First-principles data

InNiO2 in C2/m by r2SCAN+rVV10 -> net moment 0.26 μB/atom
BaPt$_4$In in F$\bar{4}$3m by r2SCAN+SOC -> density of states within about 0.2 eV of the Fermi level 0.339 states/eV per atom
Ga$_7$NP$_6$ in I$\bar{4}$m2 by PET-OMAD-S (machine-learned potential) -> elastic constant C44 63.53 GPa, Poisson's ratio (Hill average) 0.260, Vickers hardness (empirical estimate) 7.491 GPa, longitudinal speed of sound in a polycrystal 5.911 km/s, transverse speed of sound in a polycrystal 3.365 km/s, elastic Debye temperature 420.1 K
Sc2OS in R-3m by SevenNet-l3i5 (machine-learned potential) (remark: without LO-TO splitting) -> top optical phonon 504 cm-1